Compound  Space group  Case  Method  Result
hexagonal ordered In0.25Al0.75Se  P63mc, hexagonal  -  PBEsol+D3(BJ)  atomic volume 24 Å³ per atom
triclinic HgGaBr4  P-1, triclinic  -  r2SCAN+D3(BJ)  theoretical band gap Eg 2.7 eV
Pd3PtNi6  Cm  Cm order with 41% unlike pairs  PET-OMat-S (machine-learned potential)  atomic volume 13 Å³ per atom
monoclinic ZrV6Mn2  C2/m, monoclinic  -  PBEsol  atomic volume 13 Å³ per atom